Crystal, Space group, System, Method, Result
NiYGeSi, "Cmcm, No. 63", (131) surface plane, RPBE, "activation barrier E_a for dissociating gaseous H2 on the surface, calculated with the RPBE functional 0.19 eV; activation barrier E_a for H2(ads) dissociation calculated with the RPBE functional 0.36 eV; transition-state energy E_TS for dissociative adsorption of H2 with the RPBE functional 0.19 eV; RPBE molecular adsorption energy of H2 -0.17 eV; dissociative chemisorption energy of H2 with fragments on neighbouring sites at the RPBE level -0.03 eV"
Ga3CuCo, "P-3m1, No. 164", (11-20) surface plane, RPBE, "activation barrier E_a for dissociating gaseous H2 on the surface, calculated with the RPBE functional 0.21 eV; activation barrier E_a for H2(ads) dissociation calculated with the RPBE functional 0.06 eV; RPBE molecular adsorption energy of H2 -0.21 eV; dissociative chemisorption energy of H2 with fragments on neighbouring sites at the RPBE level -0.33 eV"
AuAgZr, "Cmcm, No. 63", (001) surface plane, RPBE, "activation barrier E_a for dissociating gaseous H2 on the surface, calculated with the RPBE functional 0.41 eV; activation barrier E_a for H2(ads) dissociation calculated with the RPBE functional 0.60 eV; transition-state energy E_TS for dissociative adsorption of H2 with the RPBE functional 0.41 eV; RPBE molecular adsorption energy of H2 -0.19 eV; dissociative chemisorption energy of H2 with fragments on neighbouring sites at the RPBE level 0.09 eV"
OsYSi, "P4/nmm, No. 129", (001) surface plane, RPBE, "activation barrier E_a for dissociating gaseous H2 on the surface, calculated with the RPBE functional 0.29 eV; activation barrier E_a for H2(ads) dissociation calculated with the RPBE functional 0.35 eV; transition-state energy E_TS for dissociative adsorption of H2 with the RPBE functional 0.29 eV; RPBE molecular adsorption energy of H2 -0.06 eV; dissociative chemisorption energy of H2 with fragments on neighbouring sites at the RPBE level -0.21 eV"
AlNiLaGe2, "I4mm, No. 107", (112) surface plane, RPBE, "activation barrier E_a for dissociating gaseous H2 on the surface, calculated with the RPBE functional 0.12 eV; activation barrier E_a for H2(ads) dissociation calculated with the RPBE functional 0.20 eV; transition-state energy E_TS for dissociative adsorption of H2 with the RPBE functional 0.12 eV; RPBE molecular adsorption energy of H2 -0.08 eV; dissociative chemisorption energy of H2 with fragments on neighbouring sites at the RPBE level -0.18 eV"
ZrPdAu, Cmcm, (001) surface, RPBE, "activation barrier E_a for dissociating gaseous H2 on the surface, calculated with the RPBE functional 0.42 eV; activation barrier E_a for H2(ads) dissociation calculated with the RPBE functional 0.50 eV; transition-state energy E_TS for dissociative adsorption of H2 with the RPBE functional 0.42 eV; RPBE molecular adsorption energy of H2 -0.09 eV; dissociative chemisorption energy of H2 with fragments on neighbouring sites at the RPBE level -0.17 eV"
AlPtYb, "Pnma, No. 62", (101) surface plane, RPBE, "activation barrier E_a for dissociating gaseous H2 on the surface, calculated with the RPBE functional 0.40 eV; dissociative chemisorption energy of H2 with fragments on neighbouring sites at the RPBE level -0.17 eV; transition-state energy E_TS for dissociative adsorption of H2 with the RPBE functional 0.40 eV"
Ru2IrP2, P-3m1, (0001) surface, RPBE, "activation barrier E_a for dissociating gaseous H2 on the surface, calculated with the RPBE functional 0.10 eV; transition-state energy E_TS for dissociative adsorption of H2 with the RPBE functional 0.10 eV; dissociative chemisorption energy of H2 with fragments on neighbouring sites at the RPBE level -0.32 eV"
YCoGe3, I4mm, (100) surface, RPBE, "activation barrier E_a for dissociating gaseous H2 on the surface, calculated with the RPBE functional 0.27 eV; activation barrier E_a for H2(ads) dissociation calculated with the RPBE functional 0.06 eV; RPBE molecular adsorption energy of H2 -0.18 eV; dissociative chemisorption energy of H2 with fragments on neighbouring sites at the RPBE level -0.16 eV"
LaNiGaGe2, I4mm, (112) surface, RPBE, "activation barrier E_a for dissociating gaseous H2 on the surface, calculated with the RPBE functional 0.19 eV; transition-state energy E_TS for dissociative adsorption of H2 with the RPBE functional 0.19 eV"